Simulation summary

ordered Hf0.5Zr0.5O2 in Pc, interstitial O, net magnetization 0 μB (q = +2), 1 μB (q = +1), metastable geometry for q = +2; DD-r2SCAN (remark: one charge is never the lowest (negative U); one vibration describes it poorly; from an extrapolated curve; such values missed their lab check); S (q = +2, from the q = +1 geometry): 25
sapphire (aluminum(III) oxide), substitutional Li on the Al site, total spin moment of 0 μB in the 0 charge state and 1 μB in the -1 charge state; HISS (remark: one vibration describes it poorly; from an extrapolated curve; such values missed their lab check); S (q = 0, from the q = -1 geometry): 26